First-principles data

Compound  Symmetry  System  Method  Result
PtCo3Ni  R3m  +0.75% uniaxial strain along [010]  r2SCAN  mean density of states in a window of roughly ±0.2 eV centred on EF 0.954 states/eV per atom; spin polarisation in the vicinity of the Fermi level -71.25 %; maximum local spin moment 1.961 μ_B
Sn4C2TeSe  P-6m2  -  rVV10  mean density of states in a window of roughly ±0.2 eV centred on EF 0.434 states/eV per atom
VZnGa  P63/mmc  pressurized to 3 GPa  PBEsol+D3(BJ)-ATM  mean density of states in a window of roughly ±0.2 eV centred on EF 0.605 states/eV per atom; spin polarisation in the vicinity of the Fermi level 41.40 %; maximum local spin moment 0.899 μ_B; spin-orbit-induced magnetic anisotropy energy (positive for an easy axis) -0.066 meV per atom; MCA energy density (+ easy axis, − easy plane) -0.804 MJ/m³; orbital part of the moment on the most strongly magnetic element -0.014 μ_B
Np  P4/nmm  under biaxial strain of +3% in the (001) plane, other dimensions fixed  HSE06  mean density of states in a window of roughly ±0.2 eV centred on EF 1.288 states/eV per atom; strain-induced change in total energy 69.88 meV per atom; average in-plane stress (tensile positive) 19.02 GPa
CuNi2In  I-4m2  -  rMS-RPBEl  mean density of states in a window of roughly ±0.2 eV centred on EF 0.588 states/eV per atom; mean Fermi speed 4.823 10⁵ m/s
Sc3HfN4  Cmmm  ε_[001] = -3%, uniaxial  LAK  mean density of states in a window of roughly ±0.2 eV centred on EF 0.134 states/eV per atom
Li3PrBi2  P-3m1  -  TASK  mean density of states in a window of roughly ±0.2 eV centred on EF 0.666 states/eV per atom; spin polarisation in the vicinity of the Fermi level 95.19 %; maximum local spin moment 1.994 μ_B
PtAg2CuAl4  P3m1  -  r2SCAN-L  mean density of states in a window of roughly ±0.2 eV centred on EF 0.184 states/eV per atom
Fe3N2  R-3c  spins 120° order  r2SCAN  mean density of states in a window of roughly ±0.2 eV centred on EF 0.362 states/eV per atom; maximum local spin moment 2.780 μ_B
TaP  Cmcm  +2% equibiaxial strain in (001)  WC  mean density of states in a window of roughly ±0.2 eV centred on EF 0.402 states/eV per atom; mean Fermi speed 5.149 10⁵ m/s
RhRu4Ni3  P2/m  -  PBEsol  mean density of states in a window of roughly ±0.2 eV centred on EF 1.340 states/eV per atom; GH 150.0 GPa; Hill Young's modulus EH 383.7 GPa; ν_VRH 0.279; longitudinal acoustic velocity (polycrystalline average) 6.548 km s⁻¹; polycrystalline transverse sound velocity 3.627 km s⁻¹
Ca3YPt4  I4/mmm  ε_[001] = +1.5%, uniaxial  PBEsol  mean density of states in a window of roughly ±0.2 eV centred on EF 0.313 states/eV per atom; strain-induced change in total energy 1.270 meV per atom; uniaxial tensile stress (negative in compression) 1.306 GPa